DFT results

Formula & Symmetry & Case & Functional & D(E) averaged from about 0.2 eV below to about 0.2 eV above E$_F$ [states/eV per atom] \\
\hline
AgSnBi(110) surface & I4mm, tetragonal & film thickness 11.9 Å & WC & 0.395 \\